Simulation summary

Within Ziman's formula (on r2SCAN's electron-phonon coupling, with PBEsol's spin-orbit correction), tetragonal WSi2 in I4/mmm (spin-orbit: if heavy) is found to have a r2SCAN phonon-limited temperature coefficient of resistivity α at 300 K with any correction for spin-orbit coupling of 0.420 % per K.